First-principles data

Zn3TlInSe6 [R3] | PET-OMat-S+D3(BJ) (machine-learned potential) | enthalpy of formation: -0.50 eV atom⁻¹
hexagonal ordered GaSb₀.₂₅P₀.₇₅ [No. 186] | BEEF-vdW | enthalpy of formation: -0.31 eV atom⁻¹
tetragonal Ni₅Sc₄Zr [No. 123] | optPBE-vdW (remark: doubtful: it includes the strain energy of another functional's geometry) | enthalpy of formation: -0.52 eV atom⁻¹
hexagonal PdSe₂Zr₆ [No. 189] | r²SCAN+SOC (remark: doubtful: it includes the strain energy of another functional's geometry) | enthalpy of formation: -0.82 eV atom⁻¹
α-Rb2Te [Pnma] | HSE06 hybrid DFT | enthalpy of formation: -1.10 eV atom⁻¹
monoclinic NbSe₆Sn₂ [No. 12] | DFT-LDA (remark: doubtful: it includes the strain energy of another functional's geometry) | enthalpy of formation: -0.45 eV atom⁻¹
orthorhombic Ba₅O₈SrTi [No. 71] | OFR2 (remark: doubtful: it includes the strain energy of another functional's geometry) | enthalpy of formation: -2.79 eV atom⁻¹
Fe4CoNi11 [P4/mmm] | SOGGA (remark: doubtful: it includes the strain energy of another functional's geometry) | enthalpy of formation: -0.07 eV atom⁻¹
orthorhombic AsRhSc [No. 62] | vdW-DF-C09 (remark: doubtful: it includes the strain energy of another functional's geometry) | enthalpy of formation: -1.12 eV atom⁻¹
rhombohedral GeInSbTe₄ [No. 160], two-dimensional structure, 1L nanosheet | HSE06 hybrid DFT (remark: doubtful: it includes the strain energy of another functional's geometry) | enthalpy of formation: -0.17 eV atom⁻¹
KY2MnO5 [Immm] | HSE06 hybrid DFT | enthalpy of formation: -2.83 eV atom⁻¹
GdLuNi4Al10 [C2/m] | DFT (PBEsol) | enthalpy of formation: -0.56 eV atom⁻¹